DFT results

Calculations on Cu2FeF9 (P-3m1) with r2SCAN+U yield a Bader partial charge averaged over Cu sites of 1.83 e, a Bader partial charge averaged over Fe sites of 2.21 e and a Bader partial charge averaged over F sites of -0.65 e. Calculations on MgTi14O25 (C2/c) with r2SCAN+U yield a Bader partial charge averaged over Mg sites of 1.77 e, a Bader partial charge averaged over Ti sites of 2.20 e and a Bader partial charge averaged over O sites of -1.30 e.